First-principles data

Compound  Symmetry  Method  Result  measured
trigonal Cs2MoO4  P-3m1  DFT-PBE  crystal density 3.98 g cm⁻³; E_hull (compound itself excluded from the hull) 13 meV per atom; cohesive energy 5.03 eV atom⁻¹  Cs2MoO4 (orthorhombic, Pnma): density 4.36 g/cm³ (ceramic, 298 K, theoretical density from X-ray lattice parameters, powder XRD)
rhombohedral YWN3  R3c  DFT (r2SCAN)  crystal density 8.55 g cm⁻³; E_hull (compound itself excluded from the hull) 32 meV per atom; cohesive energy 6.47 eV atom⁻¹  -
orthorhombic Cs3Pt2Au2Ga  Pmmn  DFT (r2SCAN)  crystal density 8.03 g cm⁻³; cohesive energy 3.09 eV atom⁻¹; N(EF) 0.373 per eV per atom  -
monoclinic Rb2Al2Se3S  Cm  r2SCAN+rVV10  crystal density 3.38 g cm⁻³; E_hull (compound itself excluded from the hull) 31 meV per atom; cohesive energy 3.91 eV atom⁻¹  -
Cu2CoSnSe4  I-42m  DFT-PBE  crystal density 5.59 g cm⁻³; E_hull (compound itself excluded from the hull) 66 meV per atom; cohesive energy 3.45 eV atom⁻¹; N(EF) 0.19 per eV per atom  density 5.6699 g/cm³ (tetragonal, calculated from X-ray cell)
cubic Y3O3N  Pm-3m  DFT (r2SCAN)  crystal density 5.22 g cm⁻³; E_hull (compound itself excluded from the hull) 293 meV per atom; cohesive energy 6.70 eV atom⁻¹  -
trigonal SrEuSiO4  P-3m1  r2SCAN+rVV10  crystal density 5.43 g cm⁻³; cohesive energy 6.15 eV atom⁻¹  -
orthorhombic TlNbWO6  Ima2  DFT (r2SCAN)  crystal density 6.73 g cm⁻³; E_hull (compound itself excluded from the hull) -21 meV per atom; cohesive energy 6.09 eV atom⁻¹  -